Computed values

Task: estimate the r2SCAN result for Ti4ZnBi2 (I4/mcm).
Answer: first-neighbor distance r(Zn–Zn) 2.50 Å, shortest Ti–Zn bond length 2.69 Å and shortest Ti–Bi bond length 2.91 Å

Task: estimate the r2SCAN result for SrYIn4O8 (R3m).
Answer: shortest In–O bond length 2.18 Å, shortest Y–O bond length 2.23 Å and shortest Sr–O bond length 2.33 Å